Calculated properties

OH adsorbed on the Mo(321) surface with 1.8 preadsorbed acetylacetonate ligands per nm², 1.67 nm² cell, acac: acetylacetonate | r2SCAN+rVV10//rev-vdW-DF2 (remark: the same calculation in rev-vdW-DF2 missed its lab check on clean surfaces; the layer has a lower arrangement that the search missed; the clean surface's cell may differ in width) | change in adsorbate binding energy from the clean surface (positive = weakened, negative = strengthened): 0.00 eV
OH adsorbate on Rh(111) with a preadsorbed Me-amd density of 2.5 nm⁻², 1.57 nm² cell, Me-amd: N,N'-dimethylacetamidinate | rev-vdW-DF2 (remark: this method missed its lab check on clean surfaces; the clean surface's cell may differ in width) | change in adsorbate binding energy from the clean surface (positive = weakened, negative = strengthened): -0.04 eV
CHOH/Ir(111) (methylcyclopentadienyl precoverage 1.9 nm⁻²), simulation cell of 1.61 nm² in the surface plane | RPBE//rev-vdW-DF2 (remark: the same calculation in rev-vdW-DF2 missed its lab check on clean surfaces; the clean surface's cell may differ in width) | change in adsorbate binding energy from the clean surface (positive = weakened, negative = strengthened): 0.30 eV
CH3CH(CH3)OH adsorbed on the Ru(0001) surface with 2.5 preadsorbed acetylacetonate ligands per nm², 1.59 nm² cell, acac: acetylacetonate | RPBE//rev-vdW-DF2 (remark: the same calculation in rev-vdW-DF2 missed its lab check on clean surfaces; the clean surface's cell may differ in width) | change in adsorbate binding energy from the clean surface (positive = weakened, negative = strengthened): 0.23 eV